DFT results

| Compound | Symmetry | System | Theory | Remark | Result |
|---|---|---|---|---|---|
| PtAl | P213 | off-center O on Pt's site | r2SCAN | not checked against measurements | formation energy relative to the most stable O site in the extreme Pt-rich limit, where a native defect has zero formation energy 0.00 eV; formation energy relative to the most stable O site in the extreme Al-rich limit, where a native defect has zero formation energy 0.00 eV; defect formation energy relative to the lowest-energy O site, with chemical potentials halfway between their extremes 0.00 eV |
| Os2Al3 | I4/mmm, No. 139 | off-center substitutional O at the Os site | PBEsol | not checked against measurements | formation energy relative to the most stable O site in the extreme Os-rich limit, where a native defect has zero formation energy 0.00 eV; formation energy relative to the most stable O site in the extreme Al-rich limit, where a native defect has zero formation energy 0.00 eV; defect formation energy relative to the lowest-energy O site, with chemical potentials halfway between their extremes 0.00 eV |